1. interstitial H in non-crystalline In2O3, averaged across samples: HISS + transition-state theory with r2SCAN prefactors (remark: a learned potential made the glass; the activation energy is too high, to judge by measurements) log10 of the defect's diffusivity in cm²/s (at 100 °C, Fermi level at the conduction band minimum, with trapping at charge -1) -19.1, log10 of the defect's diffusivity in cm²/s (at 200 °C, Fermi level at the conduction band minimum, with trapping at charge -1) -15.3, log10 of the defect's diffusivity in cm²/s (at 300 °C, Fermi level at the conduction band minimum, with trapping at charge -1) -12.9, log10 of the defect's diffusivity in cm²/s (at 400 °C, Fermi level at the conduction band minimum, with trapping at charge -1) -11.2
2. gas-phase DEA reaction InOCl + e⁻ → InO + Cl⁻: r2SCAN-D4//ωB97X-D3(BJ) (remark: not checked against measurements) thermochemical threshold energy at 0 K -0.25 eV
3. bare Mo(110), reaction MoCl5 → MoCl5* (between the inhibitors) at a full inhibitor layer of pivalic acid (bound by tBuCOOH → C5H9O* + O* + ½ H2; 2.6 per nm²), 1.54 nm² cell, gas at 10 Pa: transition-state theory on rev-vdW-DF2//r2SCAN+rVV10 (remark: not checked against measurements; from a constrained structure, not a true saddle; other bonds change too; the adsorbed precursor is ionized, so this holds only at about one per cell; the product can fall back, so it assumes a further step that takes 1 s; the top may be a constrained point on the way into the layer; with estimated vibrations) log10 of the net rate per site in s⁻¹, ignoring competing reactions (250 °C) -2.3, log10 of the net rate per site in s⁻¹, ignoring competing reactions (400 °C) -5.0, log10 of the net rate per site in s⁻¹, ignoring competing reactions (550 °C) -6.6
4. t-Hf0.5Zr0.5O2 (001) slab in vacuum (P42/nmc, 6 cation layers), Miller indices referred to a 3.6 × 3.6 × 5.2 Å cell, alternating Hf and Zr planes, 1×2 supercell, clean surfaces: r2SCAN+rVV10 (remark: not checked against measurements; it may have no barrier to the lower form; only metastable) surface stress along the cell's 5.06 Å edge (positive if tensile) 2.04 N/m, surface stress perpendicular to the cell's 5.06 Å edge (positive if tensile) 2.14 N/m, magnitude of the shear surface stress along the cell's 5.06 Å edge 5.99 N/m
5. otherwise H-covered Si(110), reaction GeH3CH3(g) → GeH2CH3* + H* (dissociative adsorption) at two bonded surface atoms (bare Si and bare Si), 1.25 nm² cell: transition-state theory on HSE06-D3(BJ)//r2SCAN+rVV10 with a CCSD(T) cluster correction (remark: r2SCAN+rVV10 missed its lab check on barriers) log10 of the rate constant of crossing the barrier in s⁻¹ (from the adsorbed state, 800 °C) 10.1, log10 of the rate constant of crossing the barrier in s⁻¹ (from the adsorbed state, 1000 °C) 10.5
6. Si(nPr)(OMe)3 adsorbed on bare Cu2O(111), non-dissociative adsorption, θ = 0.81 nm⁻²: rev-vdW-DF2//r2SCAN+rVV10 (remark: not checked against measurements) adsorption energy (negative if bound) -1.58 eV
7. wurtzite Al0.67Sc0.33N with La on 16.7% of the cation sites, (0001) film at +3% biaxial strain, one quasi-random Al24Sc16La8N48 cell: PBEsol (remark: not checked against measurements) static permittivity perpendicular to c (at fixed strain) 14.34, static permittivity along c (at fixed strain) 19.99
8. an isolated pair of neutral Ne and Cd atoms, lowest electronic state found, positive if the Cd end is positive: scalar-relativistic r2SCAN dipole moment (0.2 Å apart) -2.43 D, dipole moment (0.25 Å apart) -2.95 D, dipole moment (0.3 Å apart) -3.30 D, dipole moment (0.35 Å apart) -3.82 D, dipole moment (0.4 Å apart) -3.08 D, dipole moment (0.45 Å apart) -1.15 D
9. polar orthorhombic Hf0.5Zr0.5O2 (space group Pca2_1) with 6.25% of the cations replaced by La and 6.25% by Ta, (001) film, 0% biaxial strain, Hf14Zr14La2Ta2O64 SQS cell, single domain, axis 1 = long axis, axis 3 ∥ P (fluorite reference): PBEsol (remark: not checked against measurements) elastic constant C11 345 GPa, elastic constant C22 375 GPa, elastic constant C33 360 GPa, elastic constant C23 131 GPa, elastic constant C13 112 GPa, elastic constant C12 142 GPa
10. interstitial H in a non-crystalline In-Ga-Zn mixed oxide (In:Ga:Zn = 10:1:1 by moles of metal), realization no. 1 of the 177-atom cell, electron chemical potential at the CBM, atomic reference ½H2: HSE06 (remark: a learned potential made the glass; the activation energy is too high, to judge by measurements) lowest formation energy plus long-range migration barrier (charge +1) -0.15 eV
11. SiI2OC(CH3)(CHC(CH3)(O))* → SiIOC(CH3)(CHC(CH3)(O))* + I* on Co/Si-terminated CoSi(100): harmonic transition-state theory on optB88-vdW//rev-vdW-DF2 (remark: the same calculation in rev-vdW-DF2 missed its lab check on barriers; close to its periodic image, so may depend on the cell's size; only an estimate, as no saddle converged) log10 of the backward rate constant in s⁻¹ (300 °C, per site at unit coverages) 9.6
12. a-In-Zn-O (cation ratio In:Zn = 1:2), O atom (bonded to 1 In and 3 Zn; 2.33 Å from the defect) at an O vacancy (charge +2; the missing O was bonded to 1 In and 3 Zn; nearest metals Zn at 2.0 Å, Zn at 2.2 Å, In at 2.4 Å, Zn at 2.7 Å and Zn at 3.3 Å): LAK on r2SCAN geometries (remark: such values missed their lab check; a learned potential made the glass; includes a lasting rearrangement of the glass) quadrupole coupling C_Q of ¹⁷O 1.85 MHz